First-principles data

HSE predicts that a free-standing 2D crystal of Hg<sub>2</sub>PBr (remark: doubtful) has an ionization potential of 4.16 eV.
GGA-PBE gives a free-standing 2D crystal of SnTe (+0.75% in-plane uniaxial strain perpendicular to the shortest lattice vector) (remark: doubtful: the k-points may have missed a band edge, or a crossing of bands) an ionization potential of 4.13 eV.
HSE gives a free-standing 2D crystal of HfSe<sub>3</sub> an ionization potential of 5.69 eV.
GGA-PBEsol gives a free-standing 2D crystal of GaSe (biaxially strained in plane by -0.8%) an ionization potential of 5.92 eV.
PBE+D3(BJ) predicts that a free-standing 2D crystal of As<sub>2</sub>S<sub>3</sub> (keeping the As<sub>2</sub>Se<sub>3</sub> lattice) has an ionization potential of 5.64 eV.
GGA-PBEsol predicts that a free-standing 2D crystal of Al<sub>2</sub>SeS (remark: doubtful) has an ionization potential of 6.03 eV.
HSE06@PBE predicts that a free-standing 2D crystal of SnO<sub>2</sub> has an ionization potential of 9.65 eV.
GGA-PBEsol gives a free-standing 2D crystal of MgCl<sub>2</sub> an ionization potential of 8.22 eV.